| Crystal | Space group | System | Functional | Remark | Result |
|---|---|---|---|---|---|
| TaAsP | C2/m | - | r2SCAN+rVV10 | - | DOS within ~0.2 eV of E<sub>F</sub> 0.084 states/eV per atom |
| (110)-oriented inverse Heusler CoMn<sub>2</sub>Si surface | - | t<sub>film</sub> = 6.0 Å | PBE | doubtful | DOS within ~0.2 eV of E<sub>F</sub> 1.050 states/eV per atom; spin polarisation of the electronic states near the Fermi level 1.09 %; largest atomic spin magnetic moment 2.776 μB |
| ZrHfN<sub>2</sub> | P4/mmm | - | LDA | - | DOS within ~0.2 eV of E<sub>F</sub> 0.299 states/eV per atom; mean Fermi speed 10.42 10⁵ m/s |
| ReWS<sub>3</sub>Te | P2<sub>1</sub>/m | freestanding sheet, 3-layer slab | LDA | - | DOS within ~0.2 eV of E<sub>F</sub> 0.406 states/eV per atom |